Calculations on the gas-phase dissociation GeCl2(NEt2)⁻ → GeCl(NEt2) + Cl⁻ with ωB97M-V//ωB97X-D3(BJ) (remark: not checked against measurements) yield a dissociation energy at 0 K of 1.45 eV.
Calculations on zinc blende Al0.67Sc0.33N with La on 2.08% of the cation sites (stress-free, one quasi-random Al31Sc16LaN48 cell) with LDA (remark: not checked against measurements) yield a lattice constant a of 4.519 Å.
Calculations on a Ga atom (bonded to 4 O; 3.93 Å from the defect) at an O vacancy (charge +2; the missing O was bonded to 3 In; nearest metals In at 2.3 Å, In at 2.5 Å, In at 2.7 Å, Ga at 3.3 Å and Ga at 3.9 Å) in amorphous 1:2:1 indium-gallium-zinc oxide with LAK on r2SCAN geometries (remark: such values missed their lab check; a learned potential made the glass; the sign means little, as η is near 1) yield a quadrupole coupling C_Q of ⁷¹Ga of 14.8 MHz.
Calculations on copper hopping between interstitial positions in tetragonal MoSi$_{2}$ (molybdenum disilicide) in I4/mmm with RPBE on r2SCAN geometries (remark: not checked against measurements) yield a migration barrier (within the (001) plane) of 3.08 eV and a upper bound on the migration barrier (in all three dimensions) of 3.51 eV.